First-principles data

* amorphous Ga-Zn-O with Ga:Zn = 1:5, interstitial H (charge -1; with two electrons trapped on metals): r²SCAN (remark: not checked against measurements; a learned potential made the glass; with the core hole its sign may differ; some sites may ionize in a larger cell; most sites include a lasting rearrangement of the glass; most sites are probably less stable than at charge +1) spread (1σ) of the initial-state O 1s BE shift among 30 sites, each the average over O within 4 Å of the defect not in hydroxyls, relative to the same atoms in the defect-free structure 0.10 eV
* amorphous indium gallium zinc oxide with an atomic ratio of In:Ga:Zn = 4:2:3, interstitial H (charge -1; with two electrons trapped on metals): r²SCAN (remark: not checked against measurements; a learned potential made the glass; with the core hole its sign may differ; most sites may ionize in a larger cell; some sites include a lasting rearrangement of the glass; most sites are probably less stable than at charge +1) spread (1σ) of the initial-state O 1s BE shift among 24 sites, each the average over O within 4 Å of the defect not in hydroxyls, relative to the same atoms in the defect-free structure 0.11 eV
* amorphous indium gallium zinc oxide with an atomic ratio of In:Ga:Zn = 3:1:2, O vacancy holding one H (charge -1; with two electrons trapped on metals): r²SCAN (remark: not checked against measurements; a learned potential made the glass; with the core hole its sign may differ; most sites may ionize in a larger cell; some sites aren't minima in HSE06; some sites include a lasting rearrangement of the glass; most sites are probably less stable than at charge +1) 1σ scatter in the initial-state O 1s XPS binding-energy shift among 22 sites, each averaged over the O within 4 Å of the defect, relative to the same atoms without it 0.08 eV